Simulation summary

| Formula | Space group | System | Method | Result |
|---|---|---|---|---|
| tetragonal MnSi2 | I4/mmm | - | PBEsol+DMFT | calculated band gap 0.0 eV |
| HfTi5Ga6 | Immm | (001) surface, 11.9 Å film | SevenNet-0 (machine-learned potential) | surface energy 1.6 J/m2 |
| rhombohedral ZrTi6Si4 | R-3m | - | LDA | density of states within about 0.4 eV of the Fermi level 1.002 states/eV per atom |
| A15 Nb3Ge | - | - | MS2 | density of states within about 0.4 eV of the Fermi level 1.076 states/eV per atom |
| trigonal RuCo2Ag | P3m1 | (11-20) surface, film thickness 6.6 Å | PBEsol | density of states within about 0.2 eV of the Fermi level 1.059 states/eV per atom; spin polarisation near the Fermi level -27.26 %; largest spin moment on one atom 1.860 μB |
| Ti4NiZn | P4/mmm | (110) surface, 4.2 Å film | PBEsol | work function 4.1 eV |
| beta-TiCu4 | - | (001) surface, film thickness 12.8 Å | r2SCAN | surface energy 2.1 J/m2 |
| FeB-type TiB | - | (110) surface, film thickness 8.1 Å | r2SCAN | density of states within about 0.2 eV of the Fermi level 0.538 states/eV per atom |